## underdense amorphous InGaZnO4 of density 4.75 g/cm³, O atom (bonded to 1 In, 1 Ga and 2 Zn; 2.73 Å from the defect) at an O vacancy holding one H (charge +1; as H on metal; the missing O was bonded to 1 In, 2 Ga and 1 Zn; nearest metals Ga at 1.9 Å, Ga at 2.2 Å, In at 2.3 Å, Zn at 2.5 Å and Ga at 3.0 Å)
HSE06 on r2SCAN geometries results
remark: such values missed their lab check; a learned potential made the glass
nuclear quadrupole coupling constant C_Q of ¹⁷O: -2.10 MHz